Simulation summary

Within r²SCAN, AgCLa (C2/m, no. 12) is found to have a spectral extent of optical hyperbolicity of 0.00 eV and an average interband ε₂ between 800 and 2500 nm of 25.
Within r²SCAN, AgPdSi2Sr (I-4m2, no. 119) is found to have a spectral extent of optical hyperbolicity of 0.00 eV and an average interband ε₂ between 800 and 2500 nm of 21.
Within r²SCAN, Au2CaPt (P4/mmm, no. 123) is found to have a spectral extent of optical hyperbolicity of 0.00 eV and an average interband ε₂ between 800 and 2500 nm of 43.
In5GaSn (Imma) was studied in r²SCAN, where its spectral extent of optical hyperbolicity equals 0.00 eV and its average interband ε₂ between 800 and 2500 nm equals 106.
Within r²SCAN, Ga3Sr4Zn (Imm2, no. 44) is found to have a spectral extent of optical hyperbolicity of 0.00 eV and an average interband ε₂ between 800 and 2500 nm of 22.
Within r²SCAN, Mg5Zn (Cm, no. 8) is found to have a spectral extent of optical hyperbolicity of 0.00 eV and an average interband ε₂ between 800 and 2500 nm of 82.
AuHfZn (P-6m2, no. 187) was studied in r²SCAN, where its spectral extent of optical hyperbolicity equals 0.00 eV and its average interband ε₂ between 800 and 2500 nm equals 25.
Within r²SCAN, PPdPt (Pnma, no. 62) is found to have a spectral extent of optical hyperbolicity of 0.00 eV and an average interband ε₂ between 800 and 2500 nm of 43.